DFT results

DFT-r2SCAN gives CsBa5Ta3Nb3O18 (Pmm2) a width of the transparency window above the lowest plasmon of 2.63 eV, a hyperbolic bandwidth of 0.00 eV, a CIE 1976 a,b chroma of 67, a CIE L* of 39, a CIELAB a* of 64 and a colour coordinate b* of 18. DFT-r2SCAN predicts that Cu3 Li1 S8 (R-3, rhombohedral) has a width of the transparency window above the lowest plasmon of 0.00 eV, a hyperbolic bandwidth of 0.00 eV, a CIE 1976 a,b chroma of 28, a CIE L* of 38, a CIELAB a* of 18 and a colour coordinate b* of -22. r2SCAN+rVV10 gives CaY3BiSe3 (Pm-3m) a width of the transparency window above the lowest plasmon of 0.00 eV, a hyperbolic bandwidth of 0.00 eV, a CIE 1976 a,b chroma of 16, a CIE L* of 44, a CIELAB a* of -3 and a colour coordinate b* of -16. r2SCAN+rVV10 predicts that SrCuPH (P4/nmm) has a width of the transparency window above the lowest plasmon of 0.27 eV, a hyperbolic bandwidth of 0.53 eV, a CIE 1976 a,b chroma of 4, a CIE L* of 53, a CIELAB a* of -4 and a colour coordinate b* of 2. r2SCAN+rVV10 gives CaY4BiSe4 (I4/m) a width of the transparency window above the lowest plasmon of 0.33 eV, a hyperbolic bandwidth of 0.00 eV, a CIE 1976 a,b chroma of 21, a CIE L* of 45, a CIELAB a* of -8 and a colour coordinate b* of -20. DFT-r2SCAN gives C6 Ca2 Y1 (C2/m, monoclinic) a width of the transparency window above the lowest plasmon of 1.27 eV, a hyperbolic bandwidth of 0.00 eV, a CIE 1976 a,b chroma of 42, a CIE L* of 28, a CIELAB a* of 42 and a colour coordinate b* of 1. DFT-r2SCAN predicts that N2 Sc3 Zn1 (P63/mmc, hexagonal) has a width of the transparency window above the lowest plasmon of 0.00 eV, a hyperbolic bandwidth of 0.00 eV, a CIE 1976 a,b chroma of 15, a CIE L* of 63, a CIELAB a* of 15 and a colour coordinate b* of 2. r2SCAN+rVV10 predicts that Cu3 K2 Se3 (Cmcm, orthorhombic) has a width of the transparency window above the lowest plasmon of 1.27 eV, a hyperbolic bandwidth of 1.47 eV, a CIE 1976 a,b chroma of 16, a CIE L* of 33, a CIELAB a* of -2 and a colour coordinate b* of -16. DFT-r2SCAN gives Al2 In1 S4 (Fd-3m, cubic) a width of the transparency window above the lowest plasmon of 0.65 eV, a hyperbolic bandwidth of 0.00 eV, a CIE 1976 a,b chroma of 10, a CIE L* of 43, a CIELAB a* of -4 and a colour coordinate b* of -9. DFT-r2SCAN gives Ca1 La1 O2 (I41/amd, tetragonal) a width of the transparency window above the lowest plasmon of 0.20 eV, a hyperbolic bandwidth of 0.00 eV, a CIE 1976 a,b chroma of 72, a CIE L* of 73, a CIELAB a* of 26 and a colour coordinate b* of 67. r2SCAN+D4 gives F4 N3 Y5 (R-3m, rhombohedral) a width of the transparency window above the lowest plasmon of 1.30 eV, a hyperbolic bandwidth of 1.35 eV, a CIE 1976 a,b chroma of 55, a CIE L* of 65, a CIELAB a* of 1 and a colour coordinate b* of 55. r2SCAN+rVV10 gives Ge1 Mg4 Pt4 Sb3 (P-43m, cubic) a width of the transparency window above the lowest plasmon of 0.00 eV, a hyperbolic bandwidth of 0.00 eV, a CIE 1976 a,b chroma of 47, a CIE L* of 73, a CIELAB a* of 27 and a colour coordinate b* of 39. DFT-r2SCAN gives Se3 Sn2 (P-3m1, trigonal) a width of the transparency window above the lowest plasmon of 0.00 eV, a hyperbolic bandwidth of 0.00 eV, a CIE 1976 a,b chroma of 0.0, a CIE L* of 68, a CIELAB a* of 0.00 and a colour coordinate b* of 0.0. DFT-r2SCAN predicts that Mg1 N2 Ta1 (I41/amd, tetragonal) has a width of the transparency window above the lowest plasmon of 0.16 eV, a hyperbolic bandwidth of 1.25 eV, a CIE 1976 a,b chroma of 42, a CIE L* of 74, a CIELAB a* of 16 and a colour coordinate b* of 38. DFT-r2SCAN gives B48 Nd7 Th1 (P4/mmm, tetragonal) a width of the transparency window above the lowest plasmon of 0.00 eV, a hyperbolic bandwidth of 0.00 eV, a CIE 1976 a,b chroma of 25, a CIE L* of 45, a CIELAB a* of 13 and a colour coordinate b* of -21. DFT-r2SCAN predicts that Mg1 S4 Sn2 (Fd-3m, cubic) has a width of the transparency window above the lowest plasmon of 1.08 eV, a hyperbolic bandwidth of 0.00 eV, a CIE 1976 a,b chroma of 13, a CIE L* of 57, a CIELAB a* of -1 and a colour coordinate b* of -13.